S3 Se1 W2 (space group P3m1), -1.2% (0001) biaxial strain by GFN1-xTB (tight binding) -> volume 17 Å³ per atom
Cd4 Hg1 S6 Zn1 (space group Cm), under 2 GPa by PBE -> longest distance from Hg to its first shell of neighbours 2.556 Å, change in volume -3.308 %
Al1 As1 In1 Sb1 (space group R3m) by LDA -> shear modulus (Hill average) 29.86 GPa, Young's modulus (Hill average) 76.39 GPa, elastic constant C11 103.8 GPa, elastic constant C12 37.53 GPa, elastic constant C13 31.46 GPa, elastic constant C33 110.3 GPa
Cl5 Li2 Lu1 (space group I4/m) by r2SCAN -> mean electron mass 1.09 electron masses
TaMoSe3Te (space group P3m1) by SCAN -> density of states within about 0.2 eV of the Fermi level 0.593 states/eV per atom
In1 S1, two-dimensional crystal, uniaxial ΔL/L_0 = -1.5% along the in-plane direction orthogonal to a shortest lattice vector by PET-OMAD-S (machine-learned potential) -> energy relative to the unstrained cell 1.183 meV/atom, uniaxial stress, positive in tension -0.776 N/m
Al2 N1 P1 (space group R3m), -1.5% (0001) biaxial strain by PBE -> energy relative to the unstrained cell 4.744 meV/atom, mean in-plane stress, positive in tension -3.128 GPa
Ge3 N8 Si3 (space group P-6) by PBEsol -> volume 12 Å³ per atom
Na6 Si1 Te1 (space group Pmmm) by PET-OMAD-S (machine-learned potential) -> volume 37 Å³ per atom
Al1 In1 O3 (space group P63/mmc), +0.75% (0001) biaxial strain by LAK -> hole mass (harmonic mean over directions) 1.501 m_e, energy relative to the unstrained cell 0.950 meV/atom, mean in-plane stress, positive in tension 2.377 GPa
CaV2As2 (space group P-3m1), +0.75% biaxial strain in the (0001) plane by SevenNet-0 (machine-learned potential) -> energy relative to the unstrained cell 0.747 meV/atom, mean in-plane stress, positive in tension 0.808 GPa
Cl6 Cs4 Zn1 (space group Im-3m), +3% uniaxial deformation along [001], cell otherwise fixed by PBE -> calculated band gap 3.9 eV
Si4 Ti1 Zr1 (space group Amm2), +1% uniaxial deformation along [010], cell otherwise fixed by PBEsol -> density of states at the Fermi level 0.203 states/eV per atom, energy relative to the unstrained cell 1.230 meV/atom, uniaxial stress, positive in tension 2.549 GPa
Cr1 N5 Ti2 Zr2 (space group Immm), +4.5% uniaxial strain parallel to [100] by PET-OMat-S (machine-learned potential) -> energy relative to the unstrained cell 21.71 meV/atom, uniaxial stress, positive in tension 14.52 GPa
Ge1 Ru2 Si1 (space group P21), +1.6% uniaxial strain parallel to [001] by PBEsol -> volume 14 Å³ per atom
ScGa2AlO6 (space group R3), -1.2% uniaxial strain along [0001] by PBE (remark: doubtful) -> hole mass (harmonic mean over directions) 1.132 m_e
Hf1 O6 Sr2 Ti1 (space group Amm2), -2% (001) biaxial strain by PBE -> volume 13 Å³ per atom
Sn2SSe3 (space group P-6m2), on the lattice of W2SSe3 by LAK -> calculated band gap 0.0 eV
Fe1 Mn1 Ni6 (space group P4/mmm), under biaxial strain of +2% in the (001) plane, other dimensions fixed by MACE-MPA-0 (machine-learned potential) -> energy relative to the unstrained cell 11.57 meV/atom, mean in-plane stress, positive in tension 7.752 GPa
AgLiCl2 (space group R-3m), -1% uniaxial strain along [0001] by PBEsol -> volume 18 Å³ per atom
HfVN2 (space group R-3m) by PET-OMAD-S (machine-learned potential) -> bulk modulus 260 GPa
Hg3 S8 Zn5 (space group Pm) by PET-OMAD-S (machine-learned potential) -> bulk modulus 68 GPa
Co1 Ir1 (space group R-3m) by LDA (remark: not the ground state) -> net moment 0.7 μB per atom
S4 Sn1 Ta1, two-dimensional crystal, under an in-plane biaxial strain of +1.2% by MACE-MPA-0 (machine-learned potential) -> energy relative to the unstrained cell 2.725 meV/atom, mean in-plane stress, positive in tension 0.908 N/m
S7 Te1 W4 (space group P3m1) by PET-OMAD-S+D3(BJ) (machine-learned potential) -> bulk modulus 80 GPa
Pb4 S1 Se1 Te2 (space group Pm) by rSCAN (remark: doubtful) -> hole mass (harmonic mean over directions) 0.164 m_e
As4 B1 Ga2 In1 (space group Pm) by optB88-vdW -> calculated band gap 0.0 eV
Ge1 O4 Te1 (space group Cmmm) by PBEsol -> hole mass (harmonic mean over directions) 0.558 m_e
Na3ScF6 (space group P21/c), -2% biaxial strain in the (001) plane by PBEsol -> energy relative to the unstrained cell 3.851 meV/atom, mean in-plane stress, positive in tension -1.998 GPa
Cd1 Mg1 S2 (space group P3m1) by PET-OMAD-S (machine-learned potential) -> bulk modulus 57 GPa
Au1 Na4 O5 V1 (space group Cmcm) by PBE+U -> volume 14 Å³ per atom
BaSrZr2O6 (space group P4/mmm), +1.5% biaxial strain in the (001) plane, other dimensions held by PBE -> energy relative to the unstrained cell 7.010 meV/atom, mean in-plane stress, positive in tension 5.170 GPa